DFT results

[r2SCAN] substitutional chlorine impurity (Cl_O) in an amorphous oxide of Ga and Zn in the atomic ratio 1:2 (remark: a learned potential made the glass; not checked against measurements): standard deviation over sites of the Fermi level, counted upwards from the conduction band minimum, at which the ion takes two electrons and parts into a neutral O vacancy and a distant ion (charge +1) = 0.18 eV
[DD-PBE0] single F-for-O substitution in an amorphous oxide with cation composition In:Ga:Zn = 2:1:3 (remark: a learned potential made the glass; not checked against measurements; some of the neutral vacancies are shallow in r2SCAN, and may ionise in a larger cell): standard deviation over sites of the Fermi level, counted upwards from the conduction band minimum, at which the ion takes two electrons and parts into a neutral O vacancy and a distant ion (charge +1) = 0.31 eV
[HSE06 (relaxed in HSE06)] substitutional fluorine impurity (F_O) in an amorphous oxide of In and Zn in the atomic ratio 1:5 (remark: a learned potential made the glass; not checked against measurements; the sites that gave a value needn't be typical; some of the neutral vacancies are shallow in r2SCAN, and may ionise in a larger cell): standard deviation over sites of the Fermi level, counted upwards from the conduction band minimum, at which the ion takes two electrons and parts into a neutral O vacancy and a distant ion (charge +1) = 0.28 eV
[HSE06 (relaxed in HSE06)] substitutional fluorine impurity (F_O) in an amorphous oxide of In and Zn in the atomic ratio 1:1 (remark: a learned potential made the glass; not checked against measurements; the sites that gave a value needn't be typical; some of the neutral vacancies are shallow in r2SCAN, and may ionise in a larger cell): standard deviation over sites of the Fermi level, counted upwards from the conduction band minimum, at which the ion takes two electrons and parts into a neutral O vacancy and a distant ion (charge +1) = 0.24 eV